Calculated properties

With MACE-MPA-0 (machine-learned potential), we obtain for Zr4N3 (R3m) (+0.8% biaxial strain in the (0001) plane) a strain energy per atom of 1.912 meV/atom and an average in-plane stress (tensile positive) of 2.716 GPa.

Calculations on MnMoRh2 (P4/mmm, #123) with DFT-PBEsol (remark: not the ground state) yield a near-Fermi-level density of states (DOS, window half-width ≈ 0.4 eV) of 0.991 states/eV per atom, a spin polarisation in the vicinity of the Fermi level of 12.00 %, an isotropic shear modulus μ (Hill approximation) of 117.3 GPa, an isotropic Young's modulus in the Voigt–Reuss–Hill (VRH) scheme of 296.8 GPa, a c11 of 384.0 GPa and a c12 of 37.03 GPa.

With PET-MAD-S 1.6 (machine-learned potential), we obtain for Ga2Al2N3P (R3m) a lowest zone-center optical phonon frequency (negative if imaginary) of 87.88 1/cm.

With DFT-PBEsol, we obtain for ordered Rb0.5K0.5As3 (I422, #97) a mean atomic volume of 32.7 Å³/atom.

Calculations on KBe2F5 (C2, #5) (-1% [001] uniaxial strain) with DFT-HSE06 yield a calculated electronic band gap of 9.49 eV.

Experiment gives BaWO4 (I41/a) a = 5.614, c = 12.715 Å (scheelite, 303 K, X-ray powder diffraction) and a density of 6.35 g/cm³ (tetragonal). Calculations on scheelite-type BaWO4 with DFT-HSE06 yield an a of 5.659 Å, a c-axis lattice parameter of 12.72 Å, a calculated density of 6.281 g cm⁻³ and a nearest-neighbor distance averaged over all atoms of 1.945 Å.

With DFT-r2SCAN, we obtain for Ba3Ga4Ge2 (C2/m) (+0.75% biaxial strain in the (001) plane) a mean atomic volume of 28.4 Å³/atom.

With SevenNet-0 (machine-learned potential), we obtain for Cd2Zn3Se3Te2 (R3m, #160) a c44 of 13.09 GPa, a Hill-averaged Poisson ratio of 0.347, a speed of sound (longitudinal, polycrystalline) of 3.460 km/s, a S-wave velocity of the polycrystalline material of 1.673 km/s and a Debye temperature (elastic) of 183.4 K.

Calculations on Ta3RhFe2Al3 (P-62m, #189) (cell parameters taken from Hf3RhFe2Al3) with r²SCAN+rVV10 yield a near-Fermi-level density of states (DOS, window half-width ≈ 0.2 eV) of 0.565 states/eV per atom, a spin polarisation in the vicinity of the Fermi level of -2.32 % and a maximum atom-resolved spin moment of 1.701 Bohr magnetons.

Calculations on Sr2Au6In (Fm-3m, #225) (P = 1 GPa) with PET-MAD-S 1.6 (machine-learned potential) yield a mean atomic volume of 23.6 Å³/atom.

With vdW-DF-cx, we obtain for YSc2Sb3 (I4/mmm) a near-Fermi-level density of states (DOS, window half-width ≈ 0.2 eV) of 0.166 states/eV per atom.

With DD-r²SCANH, we obtain for Ca2PbCl6 (P-31m, #162) a calculated Eg^dir of 6.441 eV.

Calculations on ordered Sn2.5Si0.5C2 (Cm, #8) (P = 8 GPa) with DFT-r2SCAN yield a longest Si bond length in the first coordination shell of 3.422 Å and a volume change of -7.835 %.

Calculations on Fe3Co3Ni (I4mm, #107) with SevenNet-l3i5 (machine-learned potential) (remark: doubtful: it relaxed to a cell whose proportions differ from the given one's by over 8%) yield a K0 of 321 GPa.

With DFT-PBEsol, we obtain for Mg2VTaN4 (P2/m) a near-Fermi-level density of states (DOS, window half-width ≈ 0.4 eV) of 0.411 states/eV per atom and a maximum atom-resolved spin moment of 0.853 Bohr magnetons.

With HISS, we obtain for Li7Cu (Cmmm) a near-Fermi-level density of states (DOS, window half-width ≈ 0.2 eV) of 0.367 states/eV per atom.

Calculations on MgCd3Zn2Te6 (Cm) with DFT-PBEsol yield an electron band mass of 0.09 m0.

With DFT-r2SCAN, we obtain for CdGaAsSe (R3m, #160) an orientationally averaged effective hole mass (harmonic average) of 0.105 m0, an isotropic shear modulus μ (Hill approximation) of 28.50 GPa, an isotropic Young's modulus in the Voigt–Reuss–Hill (VRH) scheme of 73.89 GPa, a c11 of 100.3 GPa and a c12 of 37.10 GPa.

Calculations on Rh3Co13 (Cmm2, #35) ((010) in-plane biaxial strain of -1%) with DFT-PBEsol yield a net spin moment of 1.38 μ_B/atom.

Calculations on BaSr2Ca3 (P4/mmm) (-1% biaxial strain in the (100) plane) with DFT-PBEsol yield a near-Fermi-level density of states (DOS, window half-width ≈ 0.2 eV) of 1.437 states/eV per atom, a strain energy per atom of -0.104 meV/atom and an average in-plane stress (tensile positive) of -0.025 GPa.

With DFT-PBEsol, we obtain for hexagonal β-CuCNS (-0.8% [1-100] uniaxial strain) an orientationally averaged effective hole mass (harmonic average) of 0.718 m0, a strain energy per atom of 0.147 meV/atom and a uniaxial tensile stress (negative in compression) of -0.300 GPa.

With r²SCAN+D3(BJ), we obtain for SiI3At (Pmn21, #31) (P = 4 GPa) an electron band mass of 0.50 m0.

With PET-OMAD-S+D3(BJ) (machine-learned potential), we obtain for YInS3 (Cmc21) a lowest zone-center optical phonon frequency (negative if imaginary) of 31.52 1/cm.

With DFT-PBEsol, we obtain for LuGa2Al4P7 (Imm2) a ΔHf of -0.54 eV atom⁻¹.

Calculations on HfZrGe2O8 (Pm, #6) with SevenNet-l3i5 (machine-learned potential) (remark: without LO-TO splitting) yield a highest-frequency Γ mode without LO–TO splitting of 841 1/cm.

Calculations on Sc4Pt3In (R-3m, #166) with DFT-PBEsol yield a lowest zone-center optical phonon frequency (negative if imaginary) of -34.72 1/cm.

With DFT-r2SCAN, we obtain for Ba3PSb (Pmmn) a calculated electronic band gap of 0.88 eV.

Calculations on ZnHgGe2P3As (P1, #1) with PET-OMat-S (machine-learned potential) yield a ΔHf of -0.07 eV atom⁻¹.

With rVV10, we obtain for NbMoS4 (R3m, #160) a mean atomic volume of 19.1 Å³/atom.

With PET-OMAD-S (machine-learned potential), we obtain for TaNb2Se6H3 (Cc, #9) (remark: doubtful: it includes the strain energy of another functional's geometry) a ΔHf of -0.77 eV atom⁻¹.

Calculations on IrTi4Al5 (P4/mmm) with HISS yield a mean atomic volume of 15.5 Å³/atom.

With PBEsol+DMFT, we obtain for Ti2TaCu6 (P6/mmm, #191) (P = 4.5 GPa) a largest paramagnetic-state d-shell local moment at long times of 0.153 Bohr magnetons, a max. instantaneous d moment of 1.661 Bohr magnetons and a quasiparticle mass renormalisation of 1.129.